Calculated properties

RhW$_7$Se$_{16}$(100) slab (space group #38)
functional: r²SCAN+rVV10
surface energy γ: 0.20 J/m2

Ba$_3$H$_2$As$_4$O$_{14}$ (space group #15)
functional: DFT (r2SCAN)
volume per atom: 15.1 Å^3/atom

strontium thiogallate (space group #66)
functional: hybrid DFT (HSE06)
calculated band-gap energy: 3.86 eV
experiment: SrGa2S4 (orthorhombic, Fddd): band gap = 4.4 eV

Na$_4$OBr$_2$ (space group #139)
functional: hybrid DFT (HSE06)
calculated lowest direct bandgap: 3.51 eV
calculated SOC-corrected band gap: 3.49 eV

In3(PO4)2 (space group I-43d)
functional: hybrid DFT (HSE06)
ΔE$_f$: -1.97 eV atom⁻¹

BaGaN (space group #63)
functional: r²SCAN+rVV10
volume per atom: 22.3 Å^3/atom

ZrNi$_2$Si$_2$ (space group #139), interstitial sulfur
functional: DFT (r2SCAN)
binding energy of a single interstitial S atom: -3.02 eV
partial atomic volume of a single added S atom: 19.4 Å³
change in total magnetization of the cell upon insertion of one S atom: 0.00 μ_B

Mg$_5$NbRh$_6$(10$\bar{1}$0) slab (space group #164)
functional: DFT (r2SCAN)
surface energy γ: 1.96 J/m2

ZrPdSb (space group F-43m)
functional: DFT (r2SCAN)
surface energy of the most stable facet and termination: 0.60 J/m2
work function of the most stable termination of the lowest-energy surface: 5.21 eV

Ag$_2$Zn$_3$F$_8$ (space group #12)
functional: DFT (r2SCAN)
magnetization M: 0.00 μB/atom

La2Te2S (space group Cmc21)
functional: r²SCAN+rVV10
mass per unit volume: 5.66 g cm⁻³
energy above the lowest-energy combination of other phases: 41 meV atom⁻¹
atomization energy per atom: 5.38 eV atom⁻¹

YPt$_3$Ge (space group #99)
functional: r²SCAN+rVV10
K$_0$: 136 GPa

ScRe2O6 (space group P21/c)
functional: DFT (r2SCAN)
calculated band-gap energy: 0.00 eV

aluminate sodalite Ca$_4$Al$_6$O$_{12}$S(111) slab
functional: DFT (r2SCAN)
remark: may be polar
surface energy γ: 1.51 J/m2

orthorhombic CuNiCoS4 (copper nickel cobalt sulfide) (space group Imma, #74)
functional: r²SCAN+rVV10
ΔE$_f$: -0.51 eV atom⁻¹

FeCo$_4$Al$_3$ (space group #229)
functional: revTPSS
mass per unit volume: 6.92 g cm⁻³
DOS at E$_F$: 0.41 per eV per atom

sodium metasilicate (space group #36)
functional: HSEsol
calculated lowest direct bandgap: 6.04 eV
mass per unit volume: 2.69 g cm⁻³
energy above the lowest-energy combination of other phases: -47 meV atom⁻¹
experiment: density = 2.61 g/cm³ (orthorhombic, 293 K)

Sr$_{16}$Sc$_{15}$SbO$_{40}$ (space group #8)
functional: DFT (r2SCAN)
calculated band-gap energy: 2.85 eV

K2NiF4-type Ba$_2$ZrO$_4$(001) slab
functional: DFT (r2SCAN)
ionization energy: 3.91 eV

AgMg$_2$AlSe$_4$ (space group #121)
functional: an optimally tuned hybrid with spin-orbit coupling
calculated band-gap energy: 3.74 eV

Ni$_2$FeO$_2$(BO$_3$) ludwigite(101) slab
functional: r²SCAN+U
surface energy γ: 1.32 J/m2

Hf$_3$Al$_4$C$_6$ (space group #166), neutral missing carbon atom
functional: DFT (r2SCAN)
ΔM$_{tot}$ per vacancy: 0.00 μ_B

CuCd$_2$GaS$_4$ (space group #82)
functional: DFT (r2SCAN)
G: 25 GPa
Young's modulus: 68 GPa

CsCl-type TiCo(110) slab
functional: DFT (r2SCAN)
r2SCAN energy change on adsorption of H$_2$O without dissociation: -0.87 eV